Simulation summary

When K2Er2B2TeO10 (P21/c) is calculated with DFT (r2SCAN), the formation energy from the elements is -2.67 eV/atom.

We ran r2SCAN+rVV10 on BiHg2I2 (P-1) and found that its density is 7.96 g/cc, its signed distance to the hull of all other phases (positive above) is 14 meV atom⁻¹ and its E_coh is 1.65 eV/atom.

We ran hybrid DFT (HSE06) on Cu2ZnSnTe2Se2 (C2) and found that its theoretical direct band gap is 0.67 eV, its density is 5.76 g/cc and its signed distance to the hull of all other phases (positive above) is 21 meV atom⁻¹.

We ran hybrid DFT (HSE06) on Cu2GeSe3 (Cc) and found that its lattice thermal conductivity κa at 300 K (Boltzmann transport, HSE06 hybrid functional) is 2.87 W/mK, its BTE-calculated LTC along the b axis at 300 K using HSE06 is 2.92 W/mK, its component of the lattice thermal conductivity tensor along c at 300 K (DFT-HSE06, BTE) is 3.16 W/mK, its mean free path above which phonons carry half of the heat at 300 K (Boltzmann transport, HSE06) is 104.0 nm, its isotropic average of κl at 300 K in the absence of isotopic disorder (HSE06 Boltzmann transport calculation) is 2.93 W/mK and its 4-phonon scattering normalised by total scattering for heat-transporting modes at 300 K (phonon Boltzmann equation, HSE06 hybrid DFT) is 13.6 %. Experimentally, Cu2GeSe3 (Imm2) has a thermal conductivity of 2.4 W/(m K) (polycrystal, 298 K). Experimentally, Cu2GeSe3 (low-temperature modification) has a thermal conductivity of 2.4 W/(m K) (sample with excess chalcogen).

We ran an optimally tuned hybrid (PBE-based) on weberite-type Y3TaO7 (C2221) and found that its optimally tuned short-range exact-exchange fraction is 27.2 % and its Wannier function spread (tuning orbital) is 1.22 Å².

We ran r2SCAN, from the optical spectrum on Sc3TiN4 (Pm-3m) and found that its ħω_p (Drude) is 4.42 eV.

When the double perovskite lanthanum zinc titanate (010) surface is calculated with DFT (PBEsol), the surface energy σ is 1.05 J/m2.

When CsTeSe3 (P21/c) is calculated with r2SCAN's bands fitted to HSE06's (with spin-orbit coupling), the electronic band gap used (HSE06 hybrid functional, spin-orbit effects included) is 1.27 eV.

When In2V2O7 (Fd-3m) is calculated with r2SCAN+U, the theoretical energy band gap is 0.62 eV.

We ran r2SCAN+rVV10 on TlCr2Te4 (R-3m) and found that its mean atomic volume is 27.1 Å3/atom.

We ran DFT (r2SCAN) on Sr2GaIrO6 (C2/m) and found that its density is 7.41 g/cc, its signed distance to the hull of all other phases (positive above) is 18 meV atom⁻¹, its E_coh is 5.18 eV/atom and its total density of states (TDOS) at EF is 0.35 per eV per atom.

We ran hybrid DFT (HSE06) on YZnPO (R-3m) and found that its mean atomic volume is 16.5 Å3/atom.

When SrCa3Cu (P21/m) is calculated with DFT (r2SCAN), the mean atomic volume is 38.8 Å3/atom.

We ran r2SCAN+rVV10 on Cd2Sn2As3P (C2) and found that its κL along a at 300 K (BTE, r2SCAN) is 8.61 W/mK, its r2SCAN lattice thermal conductivity κL in the b direction at 300 K from the phonon Boltzmann equation is 8.38 W/mK, its lattice thermal conductivity along the c axis at 300 K (BTE, r2SCAN) is 7.95 W/mK, its thermal-conductivity-weighted median phonon mean free path at 300 K from r2SCAN BTE calculations is 246.3 nm, its mean κ_lat at 300 K with no phonon–isotope scattering (r2SCAN phonon BTE) is 8.44 W/mK and its four-phonon contribution to the total scattering rate of heat-carrying phonons at 300 K (BTE, r2SCAN) is 19.0 %.

When Ag2CdGeSe3S (Cm) is calculated with ensemble Monte Carlo (on r2SCAN's valleys corrected by HSE06) (remark: with imaginary phonons left out), the electron velocity roll-off from the peak field Ep to 2E_p is 29 %, the peak drift velocity vp of electrons is 1.644 10⁷ cm/s, the applied field needed to bring electrons to 90% of their highest drift velocity is 13 kV/cm, the electron mobility parallel to the electric field (Monte Carlo) is 1400 cm2/V·s, the threshold field Eth for peak electron velocity is 18 kV/cm and the ensemble-averaged electron energy at a field strength of 100 kV/cm is 0.705 eV.

We ran DD-r2SCANH with spin-orbit coupling on Th3WN6 (Cmc21) and found that its DD-r²SCANH Eg(min. direct) − Eg(fundamental) is 0.15 eV.

We ran G₀W₀@r2SCAN, with spin-orbit coupling where it matters, at 300 K on In6WO12 (R-3) and found that its conduction-band density of states mass from G₀W₀ is 0.24 mₑ.

When the MgCd4S5 (132) surface (I-4) is calculated with DFT (r2SCAN), the surface energy σ is 0.51 J/m2.

We ran DFT (r2SCAN) on the ZrTi2Ni (111) surface (Cmcm) (non-spin-polarized) and found that its surface energy σ is 2.18 J/m2.

We ran r2SCAN+rVV10 on Y4AuTe3 (Pm-3m) and found that its mean atomic volume is 28.3 Å3/atom.

We ran DFT (r2SCAN) on Li2Ni12Si7 (P-6) and found that its B0 is 157 GPa.

We ran DFT (r2SCAN) on Hf2AlGe3 (Amm2) and found that its density is 9.44 g/cc, its signed distance to the hull of all other phases (positive above) is -5 meV atom⁻¹, its E_coh is 5.17 eV/atom and its total density of states (TDOS) at EF is 0.23 per eV per atom.

We ran r2SCAN+rVV10 on the (510) surface of Li2SiOS2 (Cmc21) (remark: perhaps lowered by a distortion) and found that its surface energy σ is 0.37 J/m2.

When the Pd4AuB (20-1) surface (C2/c) is calculated with DFT (r2SCAN), the WF is 5.17 eV.